Computed values

PBE0-D3(BJ)/SMD//B3LYP-D4 with no outer waters run on the aqueous equilibrium [GeCl4] + Cl⁻ + H2O ⇌ [GeCl5(H2O)]⁻ (remark: the same calculation in ωB97M-V/SMD missed its lab check; the method's mean absolute error on like measurements is 8.8 log units) finished: log K for binding at 25 °C = 0.4